Calculated properties

ordered W0.5Mo0.5Se2, two-dimensional structure, strained -1% along both in-plane axes by PW91 → hole mass (harmonic mean over directions) 0.557 m_e